Q: What does ωB97M-V//ωB97X-D3(BJ) give for the gas-phase dissociation Ni(OH)(iPr-amd) → Ni(OH) + iPr-amd (iPr-amd: N,N'-diisopropylacetamidinato) (remark: not checked against measurements)?
A: The bond dissociation energy at 0 K is 3.73 eV.

Q: What does CCSD(T)//ωB97X-D3(BJ) give for the gas-phase dissociation Ta(NtBu)Br → TaBr + NtBu (remark: not checked against measurements; includes a large, rough spin-orbit shift; a ground state's spin is unsure)?
A: The bond dissociation energy at 0 K is 6.12 eV.

Q: What does CCSD(T)//ωB97X-D3(BJ) give for the gas-phase dissociation Pt(CO)3(PH3) → Pt(CO)2(PH3) + CO (remark: not checked against measurements)?
A: The bond dissociation energy at 0 K is 0.65 eV.

Task: estimate the B2GP-PLYP-D3(BJ)//ωB97X-D3(BJ) result for the gas-phase dissociation SeH(hmds) → Se(hmds) + H (hmds: bis(trimethylsilyl)amido) (remark: not checked against measurements).
Answer: bond dissociation energy at 0 K 2.71 eV

Q: What does r²SCAN-D4//ωB97X-D3(BJ) give for the gas-phase dissociation Pt(CO)2(thf) → Pt(CO)(thf) + CO (thf: tetrahydrofuran) (remark: not checked against measurements)?
A: The bond dissociation energy at 0 K is 1.10 eV.

Task: estimate the B2GP-PLYP-D3(BJ)//ωB97X-D3(BJ) result for the gas-phase dissociation P(NEtMe)2(OH) → P(NEtMe)2 + OH (remark: not checked against measurements).
Answer: bond dissociation energy at 0 K 4.09 eV

Q: What does r²SCAN-D4//ωB97X-D3(BJ) give for the gas-phase dissociation ScEt2(NH2) → ScEt2 + NH2 (remark: not checked against measurements)?
A: The bond dissociation energy at 0 K is 4.34 eV.